[r²SCAN] GdO8RbW2 (space group C2/c), temperature: 300 K: lattice thermal conductivity within one 100 nm grain (a) = 2.2 W/(m K), lattice thermal conductivity within one 100 nm grain (b) = 1.8 W/(m K), lattice thermal conductivity within one 100 nm grain (c) = 2.9 W/(m K)
[r2SCAN+U] CrFO4S (space group P-1), temperature: 300 K: lattice thermal conductivity within one 100 nm grain (a) = 4.4 W/(m K), lattice thermal conductivity within one 100 nm grain (b) = 3.5 W/(m K), lattice thermal conductivity within one 100 nm grain (c) = 4.1 W/(m K)
[r²SCAN] NOPTh2 (space group P3m1), temperature: 300 K: lattice thermal conductivity within one 100 nm grain (a) = 8.3 W/(m K), lattice thermal conductivity within one 100 nm grain (b) = 8.3 W/(m K), lattice thermal conductivity within one 100 nm grain (c) = 5.2 W/(m K)
[r2SCAN+rVV10] Sr3Te2Se (space group P-3m1), at 300 K: lattice thermal conductivity within one 100 nm grain (a) = 4.5 W/(m K), lattice thermal conductivity within one 100 nm grain (b) = 4.5 W/(m K), lattice thermal conductivity within one 100 nm grain (c) = 4.9 W/(m K)